trigonal C2 P2 Ti1 V3 [P3m1]
functional: MACE-MPA-0 (machine-learned potential)
C44: 182.2 GPa
Poisson's ratio νH in the Hill approximation: 0.248
longitudinal acoustic velocity (polycrystalline average): 8.811 km/s
transverse sound velocity vt of the polycrystalline aggregate: 5.097 km/s
Debye temperature derived from elastic moduli: 750.9 K

tetragonal Al2 Pt1 Ru1 [P4/mmm]
functional: MACE-MPA-0 (machine-learned potential)
C44: 113.3 GPa
Poisson's ratio νH in the Hill approximation: 0.297
longitudinal acoustic velocity (polycrystalline average): 5.849 km/s
transverse sound velocity vt of the polycrystalline aggregate: 3.141 km/s
Debye temperature derived from elastic moduli: 434.4 K

Y2In3Ga3N8 [P3m1]
functional: PET-OMAD-S (machine-learned potential)
C44: 28.02 GPa
Poisson's ratio νH in the Hill approximation: 0.356
longitudinal acoustic velocity (polycrystalline average): 5.643 km/s
transverse sound velocity vt of the polycrystalline aggregate: 2.670 km/s
Debye temperature derived from elastic moduli: 366.6 K

trigonal Al1 C1 Ti1 W1 [P-3m1]
functional: PET-MAD-S 1.6 (machine-learned potential)
C44: 134.8 GPa
Poisson's ratio νH in the Hill approximation: 0.208
longitudinal acoustic velocity (polycrystalline average): 6.091 km/s
transverse sound velocity vt of the polycrystalline aggregate: 3.697 km/s
Debye temperature derived from elastic moduli: 509.7 K

tetragonal Cu3 Ru1 Ti4 [P4mm]
functional: MACE-MPA-0 (machine-learned potential)
C44: 77.94 GPa
Poisson's ratio νH in the Hill approximation: 0.341
longitudinal acoustic velocity (polycrystalline average): 5.545 km/s
transverse sound velocity vt of the polycrystalline aggregate: 2.724 km/s
Debye temperature derived from elastic moduli: 373.0 K

hexagonal Ag3 Si2 Sr1 [P6/mmm]
functional: SevenNet-0 (machine-learned potential)
C44: 12.61 GPa
Poisson's ratio νH in the Hill approximation: 0.397
longitudinal acoustic velocity (polycrystalline average): 4.016 km/s
transverse sound velocity vt of the polycrystalline aggregate: 1.659 km/s
Debye temperature derived from elastic moduli: 202.7 K

tetragonal As2 Cu1 In3 Se2 [P-4m2]
functional: PET-OMAD-S (machine-learned potential)
C44: 30.40 GPa
Poisson's ratio νH in the Hill approximation: 0.322
longitudinal acoustic velocity (polycrystalline average): 3.885 km/s
transverse sound velocity vt of the polycrystalline aggregate: 1.989 km/s
Debye temperature derived from elastic moduli: 223.5 K

K2LiSb [R3m]
functional: PET-MAD-S 1.6 (machine-learned potential)
C44: 11.71 GPa
Poisson's ratio νH in the Hill approximation: 0.167
longitudinal acoustic velocity (polycrystalline average): 3.361 km/s
transverse sound velocity vt of the polycrystalline aggregate: 2.125 km/s
Debye temperature derived from elastic moduli: 216.0 K

tetragonal As1 Bi1 In2 [I-42d]
functional: PBEsol
C44: 26.04 GPa
Poisson's ratio νH in the Hill approximation: 0.309
longitudinal acoustic velocity (polycrystalline average): 3.280 km/s
transverse sound velocity vt of the polycrystalline aggregate: 1.725 km/s
Debye temperature derived from elastic moduli: 179.6 K

rhombohedral As2 S1 Se2 [R-3m]
functional: MACE-MPA-0+D3(BJ) (machine-learned potential)
C44: 7.68 GPa
Poisson's ratio νH in the Hill approximation: 0.316

tetragonal As1 Ca2 Mg1 N1 [P4/mmm]
functional: PET-OMat-S (machine-learned potential)
C44: 58.91 GPa
Poisson's ratio νH in the Hill approximation: 0.184
longitudinal acoustic velocity (polycrystalline average): 6.442 km/s
transverse sound velocity vt of the polycrystalline aggregate: 4.007 km/s
Debye temperature derived from elastic moduli: 488.3 K

tetragonal O4 S1 Sr1 [I4_1/amd]
functional: PET-OMAD-S (machine-learned potential)
C44: 28.67 GPa
Poisson's ratio νH in the Hill approximation: 0.358
longitudinal acoustic velocity (polycrystalline average): 5.055 km/s
transverse sound velocity vt of the polycrystalline aggregate: 2.378 km/s
Debye temperature derived from elastic moduli: 331.4 K
observed: O4 S1 Sr1 (celestite, Pnma): Poisson's ratio 0.38, longitudinal speed of sound 5.28 km/s (isotropic polycrystal average), transverse speed of sound 2.33 km/s

CaBe2N2 [I4/mcm]
functional: PET-OMAD-S (machine-learned potential)
C44: 45.08 GPa
Poisson's ratio νH in the Hill approximation: 0.251
longitudinal acoustic velocity (polycrystalline average): 8.520 km/s
transverse sound velocity vt of the polycrystalline aggregate: 4.911 km/s
Debye temperature derived from elastic moduli: 746.5 K

rhombohedral Ga1 In3 N5 Sc1 [R3m]
functional: PET-MAD-S 1.6 (machine-learned potential)
C44: 45.70 GPa
Poisson's ratio νH in the Hill approximation: 0.331
longitudinal acoustic velocity (polycrystalline average): 6.004 km/s
transverse sound velocity vt of the polycrystalline aggregate: 3.020 km/s
Debye temperature derived from elastic moduli: 413.0 K

rhombohedral N1 O3 Y3 [R-3m]
functional: PET-OMAD-S (machine-learned potential)
C44: 67.70 GPa
Poisson's ratio νH in the Hill approximation: 0.257
longitudinal acoustic velocity (polycrystalline average): 5.303 km/s
transverse sound velocity vt of the polycrystalline aggregate: 3.035 km/s
Debye temperature derived from elastic moduli: 403.8 K

rhombohedral Al1 Ba1 Ca1 Cu1 [R3m]
functional: PET-OMat-S (machine-learned potential)
C44: 4.83 GPa
Poisson's ratio νH in the Hill approximation: 0.339
longitudinal acoustic velocity (polycrystalline average): 2.809 km/s
transverse sound velocity vt of the polycrystalline aggregate: 1.387 km/s
Debye temperature derived from elastic moduli: 144.1 K

rhombohedral C2 O6 Sr1 Zn1 [R-3]
functional: MACE-MPA-0 (machine-learned potential)
C44: 26.14 GPa
Poisson's ratio νH in the Hill approximation: 0.345
longitudinal acoustic velocity (polycrystalline average): 5.681 km/s
transverse sound velocity vt of the polycrystalline aggregate: 2.761 km/s
Debye temperature derived from elastic moduli: 402.3 K

hexagonal C1 Sc1 Sn1 Zr1 [P-6m2]
functional: PET-OMAD-S (machine-learned potential)
C44: 63.67 GPa
Poisson's ratio νH in the Hill approximation: 0.235
longitudinal acoustic velocity (polycrystalline average): 5.547 km/s
transverse sound velocity vt of the polycrystalline aggregate: 3.266 km/s
Debye temperature derived from elastic moduli: 413.7 K

tetragonal Au1 Ca1 Si1 [P4/nmm]
functional: MACE-MPA-0 (machine-learned potential)
C44: 31.53 GPa
Poisson's ratio νH in the Hill approximation: 0.311
longitudinal acoustic velocity (polycrystalline average): 3.977 km/s
transverse sound velocity vt of the polycrystalline aggregate: 2.081 km/s
Debye temperature derived from elastic moduli: 246.8 K

tetragonal In1 Mg9 Sn2 [P4/mmm]
functional: SevenNet-0 (machine-learned potential)
C44: 5.22 GPa
Poisson's ratio νH in the Hill approximation: 0.415
longitudinal acoustic velocity (polycrystalline average): 3.723 km/s
transverse sound velocity vt of the polycrystalline aggregate: 1.416 km/s
Debye temperature derived from elastic moduli: 168.7 K

rhombohedral Cr1 Mn3 Mo2 [R-3m]
functional: MACE-MPA-0 (machine-learned potential)
C44: 88.31 GPa
Poisson's ratio νH in the Hill approximation: 0.314
longitudinal acoustic velocity (polycrystalline average): 6.059 km/s
transverse sound velocity vt of the polycrystalline aggregate: 3.153 km/s
Debye temperature derived from elastic moduli: 448.8 K

AgHfSb [P4/nmm]
functional: PET-OMat-S (machine-learned potential)
remark: doubtful: it relaxed to a cell whose proportions differ from the given one's by over 8%
C44: 15.50 GPa
Poisson's ratio νH in the Hill approximation: 0.371
longitudinal acoustic velocity (polycrystalline average): 3.093 km/s
transverse sound velocity vt of the polycrystalline aggregate: 1.401 km/s
Debye temperature derived from elastic moduli: 165.9 K

trigonal C3 Hf1 N3 Zr5 [P3m1]
functional: MACE-MPA-0 (machine-learned potential)
C44: 101.1 GPa
Poisson's ratio νH in the Hill approximation: 0.257
longitudinal acoustic velocity (polycrystalline average): 7.178 km/s
transverse sound velocity vt of the polycrystalline aggregate: 4.108 km/s
Debye temperature derived from elastic moduli: 582.7 K

trigonal C2 N4 V3 Zr3 [P3m1]
functional: MACE-MPA-0 (machine-learned potential)
C44: 140.5 GPa
Poisson's ratio νH in the Hill approximation: 0.287
longitudinal acoustic velocity (polycrystalline average): 7.854 km/s
transverse sound velocity vt of the polycrystalline aggregate: 4.294 km/s
Debye temperature derived from elastic moduli: 647.4 K